Simulation summary

(CH3)2NNH2 on the dmpd-covered Ru(0001) surface (1.3 dmpd nm⁻²), 1.59 nm² cell, dmpd: 2,4-dimethylpentadienyl by rev-vdW-DF2 (remark: this method missed its lab check on clean surfaces; the clean surface's cell may differ in width) => adsorption energy difference from the bare surface (positive if weaker) 0.29 eV
atomic Si adsorbed on Mo(110) precovered with 11.4 Si per nm², 1.75 nm² cell by RPBE//rev-vdW-DF2 (remark: the same calculation in rev-vdW-DF2 missed its lab check on clean surfaces; the clean surface's cell may differ in width) => adsorption energy difference from the bare surface (positive if weaker) 0.26 eV